Bi12Pd4Sr (Im-3) / r²SCAN+rVV10 / nearest-neighbour bond length d(Pd–Bi): 2.78 Å / nearest-neighbour bond length d(Sr–Bi): 3.71 Å
BiBr2F (Immm) / HSE06 / calculated electronic band gap: 3.47 eV
IrMg2Sr (Cmcm), recoil-free γ-ray resonance absorption by iridium-193 / r2SCAN / Ir isomer shift δ (vs. Ir metal): 1.48 mm/s
layered lithium iron(III) oxide / r²SCAN+U / cell volume per atom: 9.2 A^3/atom
AgMgPt2O6 (Cmmm) / r2SCAN / pressure coefficient of the band gap dE_g/dP: 1.2 meV/GPa / calculated derivative of the band gap with respect to ln V: -0.23 eV / calculated dE_g^dir/d ln V: -0.83 eV / volume dependence of the magnetic moment, ∂ln m/∂ln V: 0.02 / bulk modulus of elasticity: 185 GPa
PbPd2Tb2 (P4/mbm) / r2SCAN / mean atoms-in-molecules (AIM) charge on Tb: 1.56 e / mean atoms-in-molecules (AIM) charge on Pd: -1.23 e / mean atoms-in-molecules (AIM) charge on Pb: -0.67 e
GaAu6Mg2 (P4_2/mnm) / r2SCAN / single-crystal elastic constant C11: 163 GPa / single-crystal elastic constant C12: 92.2 GPa / single-crystal elastic constant C13: 107 GPa / single-crystal elastic constant C33: 135 GPa / single-crystal elastic constant C44: 22.1 GPa / single-crystal elastic constant C66: 14.9 GPa
Rh4MoW (C2/m) / r2SCAN / cell volume per atom: 14.3 A^3/atom
MnAgRbSe2 (Cmme) / r²SCAN+rVV10 / mean Rb Bader volume: 28.3 Å^3 / mean Ag Bader volume: 23.3 Å^3 / mean Mn Bader volume: 13.9 Å^3 / mean Se Bader volume: 33.8 Å^3
CoCuGa2 (P4/mmm) / r2SCAN / ħω_p: 5.27 eV / √⟨v_F²⟩: 7.56 ×10⁵ m/s / ρ_0λ product: 14.0 ×10⁻¹⁶ Ω m² / minimum unscreened plasma frequency: 3.13 eV / Drude plasma energy (maximum over directions): 6.06 eV / resistivity–mean free path product along the best axis: 10.9 ×10⁻¹⁶ Ω m²
GaNbO4 (C2/m) / r²SCAN with spin–orbit coupling / valence-band spin splitting Δ_v: 0.00 meV / k-linear spin-splitting coefficient of the valence band: 0.00 eV Å / conduction-band spin splitting: 0.00 meV / coefficient α of the linear-in-k spin splitting in the conduction band: 0.00 eV Å
ZrTiSe4 (P2/m) / r²SCAN+rVV10 / Zr 4d PDOS at E_F (states/eV/Zr atom): 0.026 / Ti 3d PDOS at E_F (states/eV/Ti atom): 0.067 / Se 4p PDOS at E_F (states/eV/Se atom): 0.014
Ce3KBr8 (C2/m) / r²SCAN+U shifted to the HSE06 gap / long-wavelength limit of the optical refractive index n_∞: 1.97 / high-frequency dielectric constant: 3.87 / optical constant n at 589 nm: 1.99 / birefringence Δn at long wavelengths: 0.302 / 589 nm birefringence: 0.411 / E_onset (direct absorption, α = 1/μm): 1.10 eV
NpCdK2O6 (Fm-3m) / HSE06 / calculated single-spin-channel band gap: 2.88 eV
Au8Sc (I4/mmm) / r2SCAN / N(E_F): 0.39 per eV per atom
Co2SrP4 (I4/mmm) / r2SCAN / intensity reflection coefficient at 450 nm: 46 % / intensity reflection coefficient at 550 nm: 42 % / intensity reflection coefficient at 633 nm: 42 % / intensity reflection coefficient at 650 nm: 41 %
ZnCoLa2N (P4/mmm) / r2SCAN / La 5d PDOS at E_F (states/eV/La atom): 0.56 / La 4f PDOS at E_F (states/eV/La atom): 0.090 / Co 3d PDOS at E_F (states/eV/Co atom): 0.56 / Zn 3d PDOS at E_F (states/eV/Zn atom): 0.011 / N 2p PDOS at E_F (states/eV/N atom): 0.060
CdTlKCl4 (P2_1/m) / r²SCAN+rVV10 / mean atoms-in-molecules (AIM) charge on K: 0.86 e / mean atoms-in-molecules (AIM) charge on Tl: 0.78 e / mean atoms-in-molecules (AIM) charge on Cd: 1.12 e / mean atoms-in-molecules (AIM) charge on Cl: -0.69 e
Sc2CaS3 (P-3m1) / r2SCAN (remark: metallic, and in good metals electrons carry most of the heat) / Pugh's ratio B/G: 1.66 / compressional wave velocity: 6.99 km/s / transverse acoustic velocity: 4.04 km/s / average sound velocity: 4.49 km/s / characteristic Debye temperature Θ: 499 K / κ_L,min: 1.2 W m-1 K-1
Sn4MoTi (I4/mcm) / r2SCAN / avg. Im ε_inter for λ from 800 to 2500 nm: 37
Zn2V3TiC2 (P3m1) / r2SCAN / Ti 3d PDOS at E_F (states/eV/Ti atom): 1.06 / V 3d PDOS at E_F (states/eV/V atom): 1.11 / Zn 3d PDOS at E_F (states/eV/Zn atom): 0.025 / C 2p PDOS at E_F (states/eV/C atom): 0.055
CsPuVS4 (P21/m) / r²SCAN+rVV10 / electric field gradient V_zz at Cs: 5.86 ×10²¹ V/m² / (V_xx − V_yy)/V_zz at the Cs site: 0.75 / modulus of the cesium nuclear quadrupole coupling e²Qq/h: 0.486 MHz / highest nuclear quadrupole resonance frequency of cesium: 0.098 MHz / electric field gradient V_zz at V: 2.70 ×10²¹ V/m² / (V_xx − V_yy)/V_zz at the V site: 0.88
Zn10Mg2Ca (Fmmm) / r2SCAN / ρλ along the worst axis: 15.0 ×10⁻¹⁶ Ω m²
Sc3TiCo2 (Cmcm) / r2SCAN / total magnetic moment per atom: 0.31 Bohr magnetons per atom